DFT-r2SCAN run on marcasite-type FeP2 (space group Pnnm), (010) surface, 8.5 Å film (remark: doubtful) finished: surface energy = 1.8 J/m2